Calculations on LuY3C3 (space group #9) (cell parameters taken from LuSc3C3) with AM05 yield a calculated E_gap of 0.00 eV. With r2SCAN0+SOC, we obtain for ScAuBrI3 (space group #1) a calculated E_gap of 3.71 eV. With sX-LDA, we obtain for Li6PO5Cl (space group #216) a calculated E_gap of 6.77 eV. With PBEsol, we obtain for ordered ZnSe0.2Te0.8 (space group #82) a calculated E_gap of 1.18 eV.